First-principles data

| Compound | Symmetry | Case | Functional | Remark | Result |
|---|---|---|---|---|---|
| CoVSi | F-43m | (110) facet, 11.4 Å thick film | DFT-r2SCAN | - | surface energy 2.95 J/m^2 |
| CrVCl6 | R3 | - | rev-vdW-DF2 | - | formation energy from the elements -1.33 eV/atom |
| In8N2SbPAs4 | P1 | - | DFT-PBE | - | mean atomic volume 26.6 Å³ per atom |
| ditantalum pentoxide | Cmmm | (110) facet, 11.1 Å thick film | SevenNet-0 (machine-learned potential) | - | surface energy 0.58 J/m^2 |
| Al2In4P3Sb3 | P3m1 | neutral P monovacancy (V_P) (site 2 of 3), pure-element reservoirs, 36-atom supercell | DFT-PBEsol | - | formation enthalpy 2.41 eV |
| NbTa2CN2 | Amm2 | - | DFT-PBE | - | formation energy from the elements -0.90 eV/atom |
| yttrium oxyselenide | P-3m1 | (11-20) facet, 5.8 Å thick film | DFT-PBE | - | average nearest-neighbor distance 2.345 Å; film thickness measured between the outermost atomic centers 4.321 Å; closest atom–atom distance 2.157 Å |
| ZrHfSr2O6 | I4/m | - | DFT-PBE | - | m_e* 0.68 m0 |
| TiNbN2 | P3m1 | (11-20) facet, 6.4 Å thick film | PET-MAD-S 1.6 (machine-learned potential) | - | surface energy 1.66 J/m^2 |
| BeTeO4 | I-4 | Au replacing Be (Au_Be), 1 out of 5 | DFT (LDA) | doubtful: it includes the strain energy of another functional's geometry | substitution energy E_sub 7.32 eV |
| HfZrSe4 | I-4m2 | (100) facet, 10.5 Å thick film | DFT-PBE | - | valence band maximum below the vacuum level 5.73 eV |
| fergusonite YNbO4 | C2/c | - | DFT-PBEsol | - | closest atom–atom distance 1.855 Å |
| BiNa2SbO4 | C2 | (100) facet, 11.8 Å thick film | PBE+D3 | - | valence band maximum below the vacuum level 5.45 eV |
| chalcopyrite CGSe | - | (110) facet, 4.0 Å thick film | DFT-PBEsol | - | valence band maximum below the vacuum level 5.61 eV |
| SnSi4C5 | P3m1 | - | HSE06@PBE | - | calculated largest spacing between adjacent energy levels near the Fermi level 1.825 eV; calculated E_LUMO − E_HOMO 1.825 eV |
| ZrHf2CN2 | P-3m1 | (10-10) facet, 8.4 Å thick film | DFT-PBE | - | average nearest-neighbor distance 2.142 Å; film thickness measured between the outermost atomic centers 7.090 Å; closest atom–atom distance 2.030 Å |